Within r2SCAN+U, FeMoO3 [R32, no. 155] is found to have an energy of formation of -1.81 eV per atom.
Zn2SiS2 [Cm] was studied in r2SCAN, where its net moment equals 0.00 μB per atom.
The (10-2) surface of Cu4AlSi [P2_1/m, no. 11] was studied in r2SCAN, where its surface energy equals 1.25 J/m².
Within r2SCAN+DMFT at 600 K with a fixed double counting, Fe3CoSi4 [R3] (double counting: fixed, bands: r2scan, kelvin: 600) (remark: with mostly assumed scattering) is found to have a paramagnet's electronic thermal conductivity at 600 K by DMFT of 4.1 W/(m K).
Within r2SCANh, Bi2Ti2O7 [Cc, no. 9] is found to have an electronic permittivity of 5.89, a lowest optical vibration at Γ of 47 cm⁻¹ and a highest vibration at Γ, with the longitudinal shift of 799 cm⁻¹.
Ag2In2Te3Se [C2] was studied in phonons at Γ and the response to a field (r2SCAN+rVV10), where its static permittivity, as AMSET was given it equals 12.1 and its polar phonon's effective energy equals 20 meV.
ReBe3 [Pm-3m, no. 221] was studied in PBEsol, where its density equals 9.31 g/cm³, its energy above competing phases equals 144 meV/atom and its states at Fermi level equals 0.38 per eV per atom.
Sc6Ti2O13 [Amm2] was studied in LDA, where its net moment equals 0.00 μB per atom.
SrFe2O4 [Pnma, no. 62] was studied in r2SCAN, where its largest atomic moment equals 3.87 μB, its magnetisation equals 0.00 T and its lead of parallel spins over the best other order equals -131 meV per magnetic atom.
W4O7 [Fd-3m, no. 227] was studied in r2SCAN+U (remark: the magnetic order is undecided), where its largest atomic moment equals 1.39 μB and its magnetisation equals 0.00 T.
Within r2SCAN, Co4PtGa5 [P4/mmm, no. 123] is found to have a largest atomic moment of 0.94 μB, a magnetisation of 0.00 T and a size of the spin polarisation at Fermi level of 0.00 %.
Within r2SCAN, Nb3Au [Pm-3n] is found to have a density of 11.12 g/cm³, an energy above competing phases of 5 meV/atom, a cohesive energy of 5.81 eV/atom and a states at Fermi level of 1.39 per eV per atom.
Within r2SCAN+rVV10, CsKMg2H2F4 [Pmmm, no. 47] is found to have a density of 3.63 g/cm³, an energy above competing phases of 55 meV/atom and a cohesive energy of 3.83 eV/atom.
SiC3 [Pnma] was studied in r2SCAN, where its volume equals 16.4 Å³ per atom.
pirquitasite (Ag2ZnSnS4) [I-4, no. 82] was studied in r2SCAN+rVV10, where its energy of formation equals -0.48 eV per atom.
The (001) surface of Sc2Ni2SnTe [P-4m2, no. 115] (without spin polarization) was studied in r2SCAN+rVV10 (remark: may be polar), where its surface energy equals 1.61 J/m².
SrCd2Sb2 [P-3m1, no. 164] was studied in HSE06 with spin-orbit coupling, where its band gap by HSE06 with spin-orbit coupling equals 0.40 eV and its inversion energy by HSE06 (negative if inverted) equals 0.45 eV.
ScSe2 [C2/m] was studied in r2SCAN0, where its volume equals 24.3 Å³ per atom.
Within r2SCAN+U, Ni3Pt3Rh4Ir2O18 [P3, no. 143] is found to have a shear modulus of 97 GPa and a Young's modulus of 256 GPa.
Within r2SCAN+rVV10, HgSn2Se3 [C2/m, no. 12] is found to have a net moment of 0.00 μB per atom.
Within r2SCAN, GaSe2 [I41] is found to have a net moment of 0.00 μB per atom.
Within r2SCAN, the (110) surface of Fe5IrB2 [Amm2, no. 38] is found to have a surface energy of 2.46 J/m².
Within HSE06, ZrWRe2N6 [Cmcm, no. 63] (temperature: 300) (remark: k-mesh untested) is found to have a lattice thermal conductivity in its best direction at 300 K by the Boltzmann equation in HSE06 of 48.54 W/(m K), a mean lattice thermal conductivity with one isotope of each element at 300 K by the Boltzmann equation in HSE06 of 37.43 W/(m K), a lattice thermal conductivity along a at 300 K by the Boltzmann equation in HSE06 of 48.54 W/(m K), a lattice thermal conductivity along b at 300 K by the Boltzmann equation in HSE06 of 45.05 W/(m K) and a lattice thermal conductivity along c at 300 K by the Boltzmann equation in HSE06 of 11.40 W/(m K).
Ba6Pb10Zr5O16Se4S6 [I4/mmm, no. 139] was studied in r2SCAN, where its volume equals 20.6 Å³ per atom.